Simulation summary

At the PBEsol+DMFT level, N6Ta2TiV3 (#156) (in the TiTa2Nb3N6 lattice) shows a calculated band gap of 0.00 eV.
At the sX-LDA level, Al5As3InSb3 (#156) ((11-20) in-plane biaxial strain of -1.5%) shows a calculated band gap of 0.64 eV.